First-principles data

r2SCAN gives ordered Hf0.5Ti1.5SiC3 (P3m1, No. 156) a calculated smallest direct gap of 1.123 eV.
PBEsol gives InAsO4 (Cmcm) (on the lattice of InVO4) a calculated smallest direct gap of 1.500 eV.
r2SCAN predicts that cesium dichloroiodide (P6_3/mmc, No. 194) has a calculated smallest direct gap of 2.743 eV.
HSE06 gives WInN3 (P2_1/m, No. 11) a calculated smallest direct gap of 2.679 eV and a hole mass (harmonic mean over directions) of 1.382 m_e.
rev-vdW-DF2 gives WSTe (R3m, No. 160) a calculated smallest direct gap of 1.473 eV.
HSE06 predicts that Zn4Hg2S3Se3 (P3m1, No. 156) has a calculated smallest direct gap of 1.502 eV.
HSE06 predicts that ZrSnBr6 (R-3, No. 148) has a calculated smallest direct gap of 2.735 eV.
HSE06 predicts that Zn3HgCd2S6 (P3m1, No. 156) (ε_biax = +1% in the (10-10) plane) has a calculated smallest direct gap of 1.794 eV.